Calculated properties

Compound & Symmetry & Theory & Total magnetic moment per atom [μ_B/atom] \\
\hline
Ir2Cu2Ni & R-3m & hybrid DFT (HSE06) & 0.20 \\